Simulation summary

| formula | system | functional | remark | result |
|---|---|---|---|---|
| rutile TiO2 supercell (16 formula units) containing 2 interstitial H plus 1 Zn substituting for Ti | lowest arrangement found, stress-free, space group P-1 | r2SCAN+rVV10 | not checked against measurements; the rutile cell can't hold a distortion that may lower it | average Ti bond length 1.949 Å; shortest Ti bond length 1.823 Å; effective CN of Ti atoms 5.8; maximum titanium offset with respect to its site in the ideal structure 0.19 Å; average Zn bond length 2.058 Å; shortest Zn bond length 2.039 Å |
| anatase TiO2 co-doped with 1 In on Ti and 1 F on O sites per 16 formula units | lowest arrangement found, stress-free, space group Pmm2 | r2SCAN+rVV10 | not checked against measurements | average Ti bond length 1.942 Å; effective CN of Ti atoms 5.9; average In bond length 2.121 Å; effective CN of In atoms 5.8 |
| anatase TiO2 co-doped with 1 Bi and 1 Ta on Ti sites per 16 formula units | lowest arrangement found, stress-free, space group P1 | r2SCAN+rVV10 | not checked against measurements | average Ti bond length 1.942 Å; shortest Ti bond length 1.720 Å; effective CN of Ti atoms 5.7; maximum titanium offset with respect to its site in the ideal structure 0.27 Å; average Bi bond length 2.249 Å; shortest Bi bond length 2.183 Å |
| perovskite CaTiO3 with 1 Bi_Ca and 1 Na_Ca substitutions in 8 formula units | lowest arrangement found, stress-free, space group Pm | r2SCAN+rVV10 | not checked against measurements | average Ti bond length 1.950 Å; shortest Ti bond length 1.867 Å; effective CN of Ti atoms 5.9; maximum titanium offset with respect to its site in the ideal structure 0.12 Å; maximum oxygen offset with respect to its site in the ideal structure 0.46 Å |